Task: estimate the SevenNet-0 (machine-learned potential) result for orthorhombic CrTaCN in Pmm2.
Answer: mean atomic volume 9.9 A^3/atom

Q: What does DFT (PBEsol) give for orthorhombic zinc metasilicate in Ibam (+1.5% axial strain along [100] at fixed cross-section)?
A: The average nearest-neighbor distance is 1.695 angstrom, the minimum first-shell coordination distance d_min of Si is 1.631 angstrom and the maximum distance from Si to its first-shell neighbors is 1.636 angstrom.

Task: estimate the DFT (PBE) result for a sheet of As2Se3.
Answer: effective mass of electrons 0.92 m_0

Q: What does DFT (PBE) give for Nb2MoCo9 in P63mc?
A: The unit-cell parameter a is 4.703 angstrom and the unit-cell parameter c is 15.40 angstrom.